Computed values

With PBEsol, we obtain for ordered Hg0.25Zn0.75S0.5Te0.5 [No. 156] (-1% biaxial strain in the (0001) plane) a perpendicular strain ε⊥ along the (0001) normal of 0.642 %.
Calculations on K2TaVS6 [No. 123] with SevenNet-0 (machine-learned potential) (remark: without LO-TO splitting) yield a maximum zone-center phonon frequency (no LO-TO splitting) of 351 cm⁻¹.
Calculations on NbVO4 [No. 31] (+0.75% uniaxial strain along [010]) with PET-OMat-S (machine-learned potential) yield an average volume per atom of 11.8 Å³/atom.
Calculations on CuGa2SiN4 [No. 187] (+0.75% biaxial strain in the (0001) plane) with PBEsol yield a cell parameter a of 3.213 Å, a unit-cell edge length c of 9.301 Å, a density of 5.733 g/cm3, a mean NN distance of 1.902 Å, a minimum first-shell coordination distance d_min of N of 1.855 Å and a longest N bond length in the first coordination shell of 1.951 Å.
With PET-OMat-S (machine-learned potential), we obtain for Al4N3P [No. 38] a bulk modulus B of 140 GPa.
Calculations on PtReS3Se [No. 156] with r2SCAN+rVV10 yield a theoretical band gap Eg of 0.00 eV.
Calculations on ordered Hf0.5Zr0.5Br4 [No. 3] (on the lattice of HfZrCl8) with LDA yield a theoretical Eg (direct) of 2.405 eV.
With r2SCAN, we obtain for SrCo3O4 [No. 1] a highest spin moment of any atom of 2.550 Bohr magnetons.
Calculations on RuNbMo2O10 [No. 99] with PBE (remark: doubtful) yield an average volume per atom of 13.7 Å³/atom.
With PBEsol, we obtain for ordered Si1.5Ge0.5C [No. 156] (at 6 GPa) a DOS near EF (about ±0.4 eV) of 0.177 states/eV per atom.
Calculations on ZrSnS3Se [No. 156] (on the lattice of TiSnS3Se) with PBE+D3(BJ) yield a mean NN distance of 2.557 Å and a mean distance d_avg of the 6 nearest atoms from the Zr site of 2.589 Å.
Calculations on ordered Hf0.25Zr0.5Ti0.25S2 [No. 111] with PBEsol+U yield a theoretical Eg (direct) of 0.669 eV.
With PBEsol+SOC, we obtain for hexagonal WC [P-6m2] (-1% biaxial strain in the (0001) plane) a DOS near EF (about ±0.2 eV) of 0.147 states/eV per atom.
With HSE06, we obtain for ordered Sn0.75Si0.25O2 [No. 65] a theoretical band gap Eg of 2.66 eV.
With MACE-MPA-0 (machine-learned potential), we obtain for KScO2 [No. 166] (+1.6% biaxial strain in the (0001) plane) a strain energy of 6.154 meV/atom and an average in-plane stress (σxx + σyy)/2 (tensile > 0) of 4.236 GPa.
With r2SCAN+D3(BJ), we obtain for WZrS3Se [No. 156] (-2.4% biaxial strain in the (0001) plane) a perpendicular strain ε⊥ along the (0001) normal of 0.825 %.
With PBE, we obtain for Ga2AlPAs2 [No. 119] a ΔEf of -0.41 eV/atom.
With MACE-MPA-0+D3(BJ) (machine-learned potential), we obtain for Sc2InAlN4 [P2/m] a shear modulus (VRH average) of 136.9 GPa, a VRH Young's modulus of 342.1 GPa, a Poisson's ratio (Voigt–Reuss–Hill average) of 0.250, a longitudinal sound velocity vl (polycrystalline) of 8.603 km/s, an isotropic aggregate VS of 4.969 km/s and a Debye temperature (elastic) of 743.6 K.
Calculations on Cd5ZnSSe5 [No. 6] (+3.6% uniaxial strain along [010]) with RPBE yield an average volume per atom of 29.2 Å³/atom.
Calculations on CaGe [Cmcm] with LDA yield a lowest zone-center optical phonon frequency (negative if imaginary) of 93.80 cm⁻¹.
Calculations on Ag3In3Bi2 [No. 25] (at 4 GPa) with WC yield a DOS near EF (about ±0.2 eV) of 0.393 states/eV per atom.
With HSE06@PBE, we obtain for ordered Mg0.5Zn0.5GeO3 [No. 146] (+3% biaxial strain in the (0001) plane) a theoretical band gap Eg of 4.25 eV.
Calculations on an isolated sheet of PbMnCl2I2 with revPBE yield a magnetic moment of 0.83 Bohr magnetons per atom.
With PET-OMAD-S (machine-learned potential), we obtain for cubic potassium hexachlorotellurate [No. 225] (remark: without LO-TO splitting) a maximum zone-center phonon frequency (no LO-TO splitting) of 292 cm⁻¹. Measurements on K2TeCl6 (phase not stated) find a highest zone-centre phonon of 301 cm⁻¹ (Raman-active A1g Te-Cl stretch, IR and Raman).